* amorphous SiO₂ functionalized with Si-CH₃ at 4.1 groups per nm², etch step (*O)3Si(CH3) + H2O(g) → (*O)2Si(CH3)(OH) + *OH (H2O breaking the Si-O back bond), reaction site: Si, initial bonds to O: 1.62, 1.64 and 1.67 Å, to C: 1.85 Å, bond broken: 1.62 Å, cell area: 1.45 nm²: transition-state theory on HSE06-D3(BJ)//r²SCAN+rVV10 with a CCSD(T) cluster correction (remark: r2SCAN+rVV10 missed its lab check on barriers; may include the release of crowding strain; one patch of a glass that a learned potential made; one site of one small amorphous model) log10 of the forward rate per vacant site (s⁻¹) from the gas at a reactant partial pressure of 1 Torr and 25 °C -19.7, log10 of the forward rate per vacant site (s⁻¹) from the gas at a reactant partial pressure of 1 Torr and 250 °C -10.4, log10 of the forward rate per vacant site (s⁻¹) from the gas at a reactant partial pressure of 1 Torr and 600 °C -5.3, log10 of the forward rate constant (s⁻¹) at 25 °C, starting from the adsorbed reactant -15.2, log10 of the forward rate constant (s⁻¹) at 250 °C, starting from the adsorbed reactant -4.0, log10 of the forward rate constant (s⁻¹) at 600 °C, starting from the adsorbed reactant 1.9
* Cl_i in a-InGaZnO₄ (quench rate 270 K/ps), charge -1, as a chloride ion, with Cl bonded to Zn at 2.36 Å, In at 2.70 Å: r2SCAN (remark: a learned potential made the glass) largest harmonic vibrational wavenumber with only the defect atoms free to move 259 cm-1, Bader partial charge on that chlorine -0.69 e